First-principles data

With BEEF-vdW, we obtain for a neutral yttrium-site vacancy (next to 3 Mg, 12 Ni and 1 Y) in Mg-Y-Ni compound MgY3Ni8 in #8 (36-atom supercell, referenced to the pure elements) (remark: doubtful: it includes the strain energy of another functional's geometry) an E_form of 2.03 eV. With GGA-PBEsol, we obtain for a neutral He interstitial in PdRhSe3 in R-3 (30-atom cell, from the pure elements) an E_form of 0.95 eV. Calculations on a neutral nitrogen-site vacancy (site 2 of 2) in Ti8CN3 in #115 (24-atom supercell, referenced to the pure elements) with mBEEF (remark: doubtful: it includes the strain energy of another functional's geometry) yield an E_form of 4.75 eV. With r²SCAN, we obtain for a neutral Cu vacancy (6-fold site) in CaCu7O12 in Im-3 (40-atom cell, from the pure elements) an E_form of 4.62 eV. With MACE-MPA-0 (machine-learned potential), we obtain for a neutral tantalum-site vacancy (site 2 of 3) in Ti-Ta-Mo compound TiTa3Mo4 in #123 (32-atom supercell, referenced to the pure elements) an E_form of 4.40 eV. Calculations on a neutral chlorine-site vacancy (4-fold site) in cesium lead chloride (CsPb2Cl5) in #71 (32-atom supercell, referenced to the pure elements) with SCAN+rVV10 (remark: doubtful: it includes the strain energy of another functional's geometry) yield an E_form of 3.58 eV. Calculations on a neutral indium-site vacancy (next to 4 P) in In3Ga4P3As4 in #160 (42-atom supercell, referenced to the pure elements) with r²SCAN (remark: doubtful) yield an E_form of 4.23 eV. With rev-vdW-DF2, we obtain for a neutral selenium-on-sulfur antisite defect (next to 3 Zr) in HfZr2S4Se2 in #164 (36-atom supercell, referenced to the pure elements) (remark: doubtful: it includes the strain energy of another functional's geometry) an E_form of 0.62 eV. Calculations on a neutral Mo vacancy (site 1 of 3) in TiMo3Se5Te3 in P1 (24-atom cell, from the pure elements) with r²SCAN+rVV10 yield an E_form of 4.39 eV. With r²SCAN+SOC, we obtain for a neutral zirconium-on-tin antisite defect in hafnium zirconium tin sulfide (HfZrSn2S8) in #12 (24-atom supercell, referenced to the pure elements) an E_form of -4.09 eV. With r²SCAN+SOC, we obtain for a neutral tungsten-site vacancy in ditungsten nitride in #194 (24-atom cell, W-rich growth conditions) (remark: doubtful: it includes the strain energy of another functional's geometry) an E_form of 2.13 eV. With PET-MAD-S 1.6 (machine-learned potential), we obtain for a neutral Rh vacancy in LaRh2B2N in I4/mmm (30-atom cell, from the pure elements) an E_form of 2.63 eV.